formula & symmetry & method & result \\
\hline
Nb2FeCoB2 & Pmc21 & DFT (r2SCAN) & mass density 8.01 g/cm³; E$_{hull}$ (compound itself excluded from the hull) 141 meV atom⁻¹; atomization energy per atom 6.27 eV atom⁻¹; N(E$_F$) 0.40 per eV per atom \\
Cs$_7$Fe$_2$F$_{11}$ & Cmmm & r2SCAN+U & mass density 4.71 g/cm³; E$_{hull}$ (compound itself excluded from the hull) 56 meV atom⁻¹ \\
Ni$_2$FeCl$_7$ & P1 & r2SCAN+rVV10 & mass density 3.36 g/cm³; E$_{hull}$ (compound itself excluded from the hull) 32 meV atom⁻¹; atomization energy per atom 3.50 eV atom⁻¹ \\
NaAu3S2 & R-3m & r2SCAN+rVV10 & mass density 7.45 g/cm³; E$_{hull}$ (compound itself excluded from the hull) 50 meV atom⁻¹; atomization energy per atom 3.48 eV atom⁻¹ \\